First-principles data

NaCuHgGeSSe₃ (P1) by PBEsol0 => calculated energy band gap 1.71 eV
HfPt₂S₂Se₄ (Cm) by HSE06+D3(BJ) => calculated energy band gap 1.24 eV
BaZnCu₂P₂ (P3̄m1) by r2SCAN => calculated energy band gap 0.00 eV
KN₃ (R3̄m) by r2SCAN => calculated energy band gap 4.71 eV
PbBi₂O₄ (R3̄m) by r2SCAN+rVV10 => calculated energy band gap 2.10 eV
KPt2Se3 (R-3m) by PBEsol => calculated energy band gap 0.86 eV
BaCaAg₂As₂ (P3̄m1), +2% isotropic strain within the (112̄0) plane by HSE06 => calculated energy band gap 0.31 eV
VCrPt₄ (Pmmm), +1.5% [010] uniaxial strain by PBEsol+DMFT => calculated energy band gap 0.00 eV
CdSnF₆ (P312), constrained to the MgSnF₆ lattice by HSE06 => calculated energy band gap 6.15 eV
Zr₆CO₅ (P4/mmm) by HISS => calculated energy band gap 0.00 eV
Sn₃HfO₈ (Immm) by HSE06 => calculated energy band gap 3.55 eV
ordered PbS₀.₂₅Te₀.₇₅ (C2/m), -0.75% [010] uniaxial strain by HSE06 => calculated energy band gap 1.06 eV
MgHg₃S₂Se₂ (R3̄m) by r2SCAN => calculated energy band gap 0.00 eV
ordered ZnS₀.₅Te₀.₅ (P3m1), +3% [112̄0] uniaxial strain by PBE0-1/3 => calculated energy band gap 2.41 eV [expt.: unstrained ZnS0.5Te0.5 (alloy): band gap 2.36 eV]
SnSi4 (Imma) by HSE06 => calculated energy band gap 0.00 eV
MgSc₂O (R3m) by HSE03 => calculated energy band gap 0.00 eV
GaAl₅N₆ (P3m1), -3% [0001] uniaxial strain by HSE06 => calculated energy band gap 4.21 eV
In₂Al₃AsSb₄ (R3m) by r2SCAN => calculated energy band gap 0.21 eV
ScPd₂Mg₂ (P3̄m1) by PBEsol => calculated energy band gap 0.00 eV
Hf₂TaNbSiGe (C2/c) by HSE06 => calculated energy band gap 0.00 eV
CrFe₂Pd₂ (Fmmm) by WC (remark: doubtful) => calculated energy band gap 0.00 eV
FePdPt₂ (P4/mmm), +1.5% [110] uniaxial strain, lateral dimensions fixed by PBEsol+DMFT => calculated energy band gap 0.00 eV
CsRbBi2S4 (C2) by HSE06 => calculated energy band gap 2.63 eV
Mg₃SnTe₄ (R3̄m) by HSE06 => calculated energy band gap 0.23 eV